At the r2SCAN meta-GGA level, LiY3S4 (Pm-3m) shows a formation energy per atom of -2.23 eV atom⁻¹.
At the r2SCAN meta-GGA level, Y2Pt4AuGe3 (P-4m2) shows a formation energy per atom of -0.85 eV atom⁻¹.
According to r2SCAN meta-GGA, BaCa3Pd (Cm) has a formation energy per atom of -0.30 eV atom⁻¹.
At the r2SCAN meta-GGA level, CaFeCuC (P4/nmm) shows a formation energy per atom of 0.05 eV atom⁻¹.